r²SCAN+rVV10 run on Rb2YbMgBi2 (P-4m2) finished: quadrupole coupling size (Mg) = 3.62 MHz, highest NQR line (Mg) = 1.09 MHz, field gradient Vzz (Bi) = -41.1 ×10²¹ V/m², field gradient's asymmetry (Bi) = 0.60, quadrupole coupling size (Bi) = 419 MHz, highest NQR line (Bi) = 67.8 MHz
r²SCAN run on NiAl (C2/m) finished: wavelength (dip in reflectance) = 570 nm, reflectance (dip in reflectance) = 39 %
r²SCAN+rVV10 run on CaCuMnTe3 (P2_1/m) finished: resistivity times mean free path along worst axis = 117 ×10⁻¹⁶ Ω m², spin polarisation of current = 65 %
r²SCAN run on La5Zn2Ga5 (C2/m) finished: interband ε2 (0.5 eV) = 73, interband ε2 (0.75 eV) = 57, interband ε2 (1 eV) = 34, interband ε2 (1.25 eV) = 24, interband ε2 (1.5 eV) = 23, interband ε2 (2 eV) = 19
r²SCAN run on La6RhZn5 (Immm) finished: mean Bader charge (La) = 1.18 e, mean Bader charge (Rh) = -1.81 e, mean Bader charge (Zn) = -1.05 e
r²SCAN run on Mg5Ga3 (Cmmm) finished: resistivity times mean free path along worst axis = 12.1 ×10⁻¹⁶ Ω m²
r²SCAN run on HfTaPd6 (P63/mmc) finished: plasma frequency = 2.92 eV, rms Fermi velocity = 3.95 ×10⁵ m/s, resistivity times mean free path = 27.1 ×10⁻¹⁶ Ω m², lowest plasma frequency = 2.23 eV, highest plasma frequency = 3.20 eV, resistivity times mean free path along best axis = 21.8 ×10⁻¹⁶ Ω m²
r²SCAN run on TbPdGe2 (Immm) finished: plasma frequency = 3.59 eV, rms Fermi velocity = 5.40 ×10⁵ m/s, resistivity times mean free path = 22.3 ×10⁻¹⁶ Ω m², lowest plasma frequency = 2.46 eV, highest plasma frequency = 4.32 eV, resistivity times mean free path along best axis = 16.1 ×10⁻¹⁶ Ω m²